DFT (LDA) gives the (010) face of Ag$_{4}$AuPd (C2/m, No. 12) (d$_{slab}$ = 6.1 Å) a work function of 4.82 eV. DFT-r2SCAN gives the (10-11) surface of Ta6Ni7 (R-3m) (8.2 Å film) a work function of 4.33 eV. DFT-PBEsol gives a neutral C interstitial in TaWMo2N4 (C2) (24-atom cell, from the pure elements) a defect formation energy of 3.67 eV. DFT-HSE06 gives Hg incorporated on the Al sublattice (5-fold site) in andalusite (Al$_{2}$SiO$_{5}$) (1 out of 8) a theoretical widest gap near the Fermi level of 3.402 eV, a theoretical gap between filled and empty levels of 1.736 eV, a net spin moment of the cell of 1 μB and a largest spin moment on one atom of 0.313 μB. When undoped Al2SiO5 (andalusite, Pnnm) is measured, the band gap is 9.2 eV (300 K, normal-incidence specular reflectance). DFT-HSE06 gives Hf2TiC2 (C2/m) (remark: doubtful: it includes the strain energy of another functional's geometry) an energy of formation of -0.88 eV/atom. DD-r²SCANH gives Ir incorporated on the Si sublattice in orthorhombic SiSe$_{2}$ (1 out of 12) a theoretical gap between filled and empty levels of 1.955 eV, a net spin moment of the cell of 1 μB and a largest spin moment on one atom of 0.538 μB. OFR2 predicts that a (0001) thin film of Co$_{2}$Se$_{3}$ (≈10-Å-thick layer) (remark: doubtful: the cells may differ in a second way, such as a distortion that only some of them made, so their differences needn't come from the stated change) has a density of states within about 0.2 eV of the Fermi level of 0.615 states/eV per atom. MS-B86bl gives In incorporated on the Zr sublattice in Mo$_{2}$ZrSiC$_{4}$ (P3m1, No. 156) (1 out of 4) a density of states within about 0.4 eV of the Fermi level of 0.391 states/eV per atom. PET-MAD-S 1.6 (machine-learned potential) predicts that CoRaO$_{6}$At (P312, No. 149) (remark: without LO-TO splitting) has a top optical phonon of 594 cm-1. DFT-PBEsol predicts that Pt$_{2}$NiCo (P$\bar{1}$, No. 2) has a mean distance from Co to its 12 nearest neighbours of 2.622 Å. DFT-PBEsol predicts that neutral interstitial B in FeCo (P4mm, No. 99) (periodic cell with 32 atoms) has a largest shift of a host atom of 0.409 Å. r²SCAN+D3(BJ) predicts that NaRbCsAs (P6$_{3}$mc, No. 186) (remark: doubtful: it includes the strain energy of another functional's geometry) has an energy of mixing from Rb2NaAs and Cs2NaAs in the P63/mmc structure of 6.389 meV/atom. TM gives Y incorporated on the Sr sublattice (site 3 of 3) in Sc$_{4}$Sr$_{3}$O$_{9}$ (R3, No. 146) (1 out of 6) a theoretical widest gap near the Fermi level of 2.903 eV and a theoretical gap between filled and empty levels of 0.234 eV. DFT-PBEsol predicts that neutral Ti on the Mo site (next to 8 Mo) in Mo$_{5}$Ta$_{2}$Ti (I4/mmm, No. 139) (32-atom cell, chemical potentials of the pure elements) has a defect formation energy of 0.02 eV. HISS gives the (001) face of Au$_{4}$Y (C2/m, No. 12) (d$_{slab}$ = 9.4 Å) a theoretical band gap of 0.00 eV. DFT (LDA) predicts that the (110) surface of KHfO3 (C2/c) (7.7 Å film) (remark: doubtful: it includes the strain energy of another functional's geometry) has a surface energy of 0.34 J/m2. DFT-HSE06 gives AlPd$_{6}$Ta (P4/mmm, No. 123) a density of states within about 0.4 eV of the Fermi level of 0.145 states/eV per atom. optB88-vdW gives a (101) thin film of AgTiZr (thickness ≈ 10 Å, Li substituted for the outermost Ag) a work function of 2.81 eV. DFT-r2SCAN predicts that the (100) face of InScYN$_{3}$ (P4/nmm, No. 129) (d$_{slab}$ = 9.9 Å) has an ionization energy of 3.84 eV. DFT-r2SCAN gives the (0001) surface of hcp Co (P63/mmc) (9.9 Å film) a density of states within about 0.2 eV of the Fermi level of 0.816 states/eV per atom, a spin polarisation near the Fermi level of -68.38 %, a largest spin moment on one atom of 1.975 μB and an orbital moment of the most magnetic element of 0.085 μB. HISS predicts that a neutral Te vacancy in a sheet of Ga2TeSe (32-atom cell) has a theoretical widest gap near the Fermi level of 1.754 eV and a theoretical gap between filled and empty levels of 1.754 eV. DFT (LDA) gives a sheet of Re2SSe2Te (P-1) (1 layer) an ionization energy of 5.31 eV. HISS gives the (11-20) surface of CsAgTeCl6 (P312) (10.4 Å film) (remark: doubtful: it includes the strain energy of another functional's geometry) a surface energy of 0.12 J/m2. r²SCAN+D3(BJ) gives ordered WSe$_{0.25}$S$_{1.75}$ (Cm, No. 8) (remark: doubtful) a mean electron mass of 0.53 m_e. BEEF-vdW predicts that a neutral native Zr interstitial in Zr$_{5}$Ge$_{2}$Sb (Fmmm, No. 69) (32-atom cell, chemical potentials of the pure elements) (remark: doubtful: it includes the strain energy of another functional's geometry) has a defect formation energy of 4.44 eV. DFT-r2SCAN predicts that Zr incorporated on the Nb sublattice in Al$_{2}$Co$_{4}$NbTi (P$\bar{4}$m2, No. 115) (1 out of 4) has a lattice constant a of 3.545 Å, a lattice constant c of 8.086 Å, a mean distance from the doped site to its 12 nearest neighbours of 2.681 Å and a change in volume per atom of 0.869 %. DFT-r2SCAN predicts that Zn$_{2}$Ag$_{4}$YSr$_{9}$ (Cm, No. 8) (intermediate pair) has a density of states within about 0.4 eV of the Fermi level of 0.828 states/eV per atom. DFT-r2SCAN predicts that the (110) face of RhIr (Pmmn, No. 59) (d$_{slab}$ = 4.4 Å) (remark: doubtful) has a density of states within about 0.2 eV of the Fermi level of 1.468 states/eV per atom. PET-OMAD-S (machine-learned potential) predicts that N incorporated on the S sublattice (site 1 of 3) in Nb$_{2}$PdS$_{6}$ (C2/m, No. 12) (1 out of 18) (remark: doubtful: it includes the strain energy of another functional's geometry) has a substitution energy of 1.92 eV. DFT (LDA) gives S incorporated on the P sublattice in Pt$_{5}$MgP (P4/mmm, No. 123) (1 out of 4) a density of states within about 0.4 eV of the Fermi level of 0.387 states/eV per atom. DFT (LDA) predicts that Zr$_{2}$HfSe$_{2}$Te$_{4}$ (Cm, No. 8) has a density of states within about 0.4 eV of the Fermi level of 0.292 states/eV per atom. DFT-PBEsol gives InAuHf (P$\bar{6}$m2, No. 187) an energy of formation of -0.34 eV/atom.